We ran DFT-PBEsol on the band of the P-H stretch of PH2 bonded to Si (2 modes per cell) at the reacting site after the step PH3(g) → PH2* + H* (at the two atoms of one dimer (bare Si and bare Si)) on clean Si(001)-2×1 (2.4 nm² cell) (remark: the product may have lower forms) and found that its harmonic vibrational frequency (intensity-weighted average) is 2273 1/cm. We ran rev-vdW-DF2 on the band of the C-C stretch of CH bonded to two C (mixed with the bend of CH bonded to two C; skeletal bend at Si bonded to C and three O; the 3rd highest in wavenumber of 4 such; one mode per cell) at the reacting site after the step O-H* + SiPh(OMe)3 → O-SiPh(OMe)2* + MeOH on amorphous SiO2 with 4.1 OH per nm² (1.5 nm² cell) (remark: such values missed their lab check in r2SCAN+rVV10; one small patch, and a learned potential made the glass; the product may have lower forms) and found that its vibrational frequency in the harmonic approximation is 1294 1/cm. When the band of the N-H stretch of hydrogen-bonded NH bonded to Hf and Si (one mode per cell) at the reacting site after the step N-H* + HfCp(NMe2)3 → N-Hf(C5H5)(NMe2)2* + HNMe2 on β-Si3N4(0001) surface terminated with 6.0 NH2 and 6.0 NH per nm² (1.5 nm² cell) is calculated with r2SCAN+rVV10 (remark: such values missed their lab check in r2SCAN+rVV10; the product may have lower forms), the vibrational frequency in the harmonic approximation is 3339 1/cm and the harmonic frequency of the deuterated isotopologue (D replacing H) is 2436 1/cm. We ran PBEsol at r2SCAN's lattice on the (C_O–C_O) defect complex in α-Al2O3 (R-3c) (charge -1, C1 symmetry, local vibrational mode: the 2nd highest of 2) (remark: its lab check passed, but had no case like this; may lie within the host's longitudinal optical band) and found that its vibrational frequency in the harmonic approximation is 902 1/cm.